{"compound": "rock salt AlN with C on 2.08% of the anion sites and O on 2.08% of the anion sites", "system": "stress-free, Al48CN46O cell", "method": "r2SCAN+rVV10", "CN_eff(Al)": 6.0, "mean bond length at Al sites [Å]": 2.019, "CN_eff(N)": 6.0, "mean bond length at N sites [Å]": 2.018, "CN_eff(C)": 6.0, "mean bond length at C sites [Å]": 1.993}
{"compound": "β-Si3N4", "space_group": "P63/m", "system": "Al on Si's site next to Al on Si's site, charge -1, spin 1/2, about Cs symmetry, nucleus: Si with 4 N at 1.69 to 1.75 Å, 4.4 Å from the atom with the most spin, mean of 2 alike", "method": "r2SCAN on HSE06 geometries", "remark": "the isotropic part lacks core polarization", "²⁹Si isotropic hyperfine coupling constant [MHz]": 0.99, "²⁹Si anisotropic HFCC A_aniso (A∥ = A_iso + 2A_aniso) [MHz]": -0.14}
{"compound": "wurtzite GaN", "system": "Pd atom occupying a Ga lattice site, charge -1, spin 1, about Cs symmetry, nucleus: Pd with 4 N at 2.14 to 2.16 Å, part of the defect and with the most spin", "method": "hybrid DFT (HSE06)", "remark": "transition-metal guests' couplings missed their lab check; the orbital term is left out, and may be large", "smallest-magnitude principal value of the ¹⁰⁵Pd hyperfine tensor [MHz]": 50.0, "intermediate-magnitude principal value of the ¹⁰⁵Pd hyperfine tensor [MHz]": 82.1, "¹⁰⁵Pd principal hyperfine coupling of largest magnitude [MHz]": 87.7, "core-polarisation contribution to A_iso(Pd-105) [MHz]": 19.4}
{"compound": "a regular Sn-Al bond with added F near the interface of amorphous Al2O3 on SnO(001)", "system": "0.7 Å into the SnO from interface 1", "method": "TASK", "remark": "one site in one model; shallow levels aren't counted; the passivant doesn't stay bonded at the defect", "charge state with the lowest formation energy at every Fermi level in the SnO gap [e]": -1}
{"compound": "C", "space_group": "Fd-3m", "system": "Mo on C's site, charge -1, spin 1/2, about D2d symmetry, nucleus: C with 3 C at 1.50 Å and 1 Mo at 1.86 Å, 1.86 Å from the atom with the most spin, mean of 4 alike", "method": "PBEsol on HSE06 geometries", "¹³C Fermi contact term a [MHz]": -10.4, "anisotropic ¹³C HFC A_aniso (A∥ = A_iso + 2A_aniso) [MHz]": 0.78, "net spin within the atom's Voronoi cell [electrons]": 0.024}
{"compound": "Ir(111), with a quarter layer of O in fcc hollows (2×2)", "system": "band of the bend of CH bonded to two C and Ru (the 2nd highest in wavenumber of 6 such; one mode per cell) at the reacting site after the step RuCp2 → Ru(C5H5)* + C5H5*, 1.0 nm² cell", "method": "rev-vdW-DF2", "remark": "not checked against measurements; the product may have lower forms", "absolute IR intensity A per cell (E-field perpendicular to the surface) [km/mol]": 0.0}
{"compound": "bare Cu(111)", "system": "C atom (bonded to 3 H and C; one of 2 alike) of intact adsorbed HNEt2, coverage 1.14 per nm²", "method": "r2SCAN on r2SCAN+rVV10 geometries", "remark": "the hole is probably overscreened in this small cell", "Bader charge of C with the core hole (hole charge included) [e]": -1.12, "number of electrons gained by the adsorbate on core-hole formation from Bader analysis, which overestimates the charge transfer": 0.35}
{"compound": "Eu-doped antipolar orthorhombic Pbca HfO2 with 6.25% Eu on the cation sites and 1.56% charge-compensating O vacancies on the O sites", "system": "fully relaxed Hf30Eu2O63 supercell, one special quasi-random structure", "method": "DFT (r2SCAN)", "remark": "not checked against measurements", "short lattice constant of the pseudocubic cell [Å]": 5.045, "intermediate pseudo-cubic cell parameter [Å]": 5.092, "longest pseudocubic lattice parameter [Å]": 5.251}
{"compound": "vapor-phase conversion of RuCl2(CO)3 and Al(CH3)3 into Ru(CH3)Cl(CO)3 and Al(CH3)2Cl by exchange of ligands", "method": "ωB97M-V//ωB97X-D3(BJ) (ωB97X-V for some structures)", "remark": "not checked against measurements", "singlet TS enthalpy at 298 K with respect to the isolated reactants (step 2 of 2) [kJ/mol]": -93.3}
{"compound": "O2 on unpassivated, bare Ni(100)", "system": "undissociated, 1.04 molecules/nm²", "method": "RPBE", "remark": "at best metastable, as a reacted form is lower in r2SCAN+rVV10", "min. d(O–Ni), adsorbate O to surface Ni [Å]": 2.12}
{"compound": "4H-CSi", "system": "Be atom occupying a C lattice site, 4H polytype, charge -1, spin 1/2, on the quasi-cubic site of C, about Cs symmetry, nucleus: Si with 3 C at 1.88 to 1.92 Å and 1 Be at 2.02 Å, 2.02 Å from the atom with the most spin, mean of 2 alike", "method": "PBEsol on HSE06 geometries", "remark": "the isotropic part lacks core polarization", "²⁹Si isotropic hyperfine coupling constant [MHz]": -127, "²⁹Si anisotropic HFCC A_aniso (A∥ = A_iso + 2A_aniso) [MHz]": -25.5}
{"compound": "C diffusion along the bcc Mo Σ5[001](210) STGB", "method": "DFT (r2SCAN)", "remark": "this method missed its lab check", "energy difference between substitutional C and the most stable state of C there [eV]": 0.29, "energy of C in the interstitial position above its ground-state configuration there [eV]": 0.00}